Calculated properties

bare tungsten(110), reaction SiMe3(OMe) → SiMe3* + OMe* (SiMe3(OMe) = methoxytrimethylsilane), 1.13 nm² cell
functional: r2SCAN+rVV10
remark: this method missed its lab check on barriers
barrier height measured from the adsorbed state: 0.37 eV
ETS relative to the separated reactants: -0.70 eV

bare (100)-oriented Si surface reconstructed into a p(2×2) pattern of tilted dimers, reaction SiH3Me → SiH2Me* + H* (SiH3Me = methylsilane), 1.18 nm² cell
functional: r2SCAN+rVV10
remark: this method missed its lab check on barriers; a lower path may exist
barrier height measured from the adsorbed state: 0.29 eV
ETS relative to the separated reactants: -0.32 eV

H-terminated Ge(001)-(2×1) except at the reaction site, reaction CH3* + H* → CH4(g) (recombinative desorption) at the two atoms of one dimer (Ge-CH3 and Ge-H), 2.56 nm² cell
functional: r2SCAN+rVV10
remark: this method missed its lab check on barriers
energy barrier: 2.40 eV
reverse reaction barrier relative to the adsorbed product state: 1.51 eV

β-Si3N4(0001) with 6.0 OH/nm² and 6.0 NH/nm², reaction O-H* + MoO2(acac)2 → O-MoO2(acac)* + Hacac (MoO2(acac)2 = bis(acetylacetonato)dioxomolybdenum), 1.50 nm² cell
functional: HSE06-D3(BJ)//r2SCAN+rVV10
remark: r2SCAN+rVV10 missed its lab check on barriers; the slab has a lower form
barrier height measured from the adsorbed state: 0.75 eV
ETS relative to the separated reactants: -0.72 eV